Calculated properties

[HSE06] Pb2MnWO6 [P21/c, #14] (remark: not the ground state): net magnetization = 0.50 μB/atom
[rVV10] TiBr2Cl [Ama2, #40]: net magnetization = 0.06 μB/atom
[GAM] Bi3RuSc2O9 [P-3m1, #164]: net magnetization = 0.08 μB/atom
[LAK] WFe2AuN [P4/mmm], on the lattice of CrFe2AuN: net magnetization = 1.03 μB/atom